Calculated properties

hexagonal GST (space group P3̄m1, trigonal)
functional: HSE06 hybrid DFT
theoretical band gap: 0.58 eV
experiment: optical gap 0.5 eV (hexagonal)

NaMnBi (space group P4/nmm, tetragonal)
functional: HSE06 hybrid DFT
theoretical band gap: 1.10 eV

cadmium germanium phosphide (CdGeP₂) (space group Pna2₁, orthorhombic), start: r²SCAN
functional: GW (G0W0@r2SCAN)
theoretical band gap: 1.86 eV
experiment: CdGeP2 (chalcopyrite, I-42d): band gap 1.72 eV

LiSmAs (space group P4/nmm)
functional: DFT (PBE)
V/N: 20.6 Å³ per atom

bismuth copper oxysulfide (BiCuOS) (space group P4/nmm, tetragonal)
functional: r2SCAN+rVV10
net spin moment: 0.00 Bohr magnetons per atom

Nb₅SiB₂ (space group I4/mcm, tetragonal)
functional: r2SCAN meta-GGA
V/N: 14.2 Å³ per atom

Cu₂AuZn (space group P4/nmm, tetragonal)
functional: r2SCAN meta-GGA
density: 11.88 g cm⁻³
formation energy ΔEcp relative to the most competing phases: 41 meV per atom
atomisation energy per atom: 3.24 eV/atom
DOS(EF): 0.31 per eV per atom

NiMnS2 (space group P-3m1)
functional: HSE06 hybrid DFT
net spin moment: 0.75 Bohr magnetons per atom

Li3ScBr6 (space group C2/m)
functional: r2SCAN meta-GGA
net spin moment: 0.00 Bohr magnetons per atom

Ba₂CoFeO₆ (space group C2/m, monoclinic)
functional: r2SCAN+U
density: 5.89 g cm⁻³

P4S3Br2 (space group Pmn21)
functional: r2SCAN+D4
V/N: 27.7 Å³ per atom

NiAlF₆ (space group P1̄, triclinic)
functional: r2SCAN+U
V/N: 10.6 Å³ per atom

bismuth selenoiodide (BiSeI) (space group Pnma, orthorhombic)
functional: optB86b-vdW
net spin moment: 0.00 Bohr magnetons per atom

Cs2LuO2F (space group Cmcm)
functional: HSEsol
enthalpy of formation: -2.66 eV/atom

Lu₃Mg₂CrS₈ (space group R3̄m, rhombohedral)
functional: r2SCAN meta-GGA
enthalpy of formation: -1.89 eV/atom

scandium monosulfide (ScS) (space group P6₃/mmc, hexagonal)
functional: DFT (PBE)
G: 60 GPa
Young modulus: 149 GPa

LiFe3O6 (space group R3)
functional: PBE+U
theoretical band gap: 0.68 eV

CsPt2IrSe6 (space group P-31m)
functional: HSE06 hybrid DFT
theoretical lowest direct bandgap: 2.12 eV

AuUS (space group P4/nmm, tetragonal)
functional: DFT (PBE)
density: 12.33 g cm⁻³
formation energy ΔEcp relative to the most competing phases: 62 meV per atom
atomisation energy per atom: 4.99 eV/atom
DOS(EF): 1.54 per eV per atom

La₂CI₂ (space group R3̄m, rhombohedral)
functional: r2SCAN meta-GGA
theoretical band gap: 0.58 eV

UIr2Zn3 (space group P6/mmm)
functional: DFT (PBE)
net spin moment: 0.30 Bohr magnetons per atom

Mn₂CrO₆ (space group C2/m, monoclinic)
functional: r2SCAN+rVV10
enthalpy of formation: -2.12 eV/atom

double perovskite Cs₂LiLuCl₆
functional: r2SCAN meta-GGA
theoretical band gap: 5.84 eV

orthorhombic copper germanate (space group Pmma, orthorhombic)
functional: r2SCAN+rVV10
density: 5.23 g cm⁻³
atomisation energy per atom: 4.75 eV/atom
experiment: density 5.1 g/cm³ (300 K)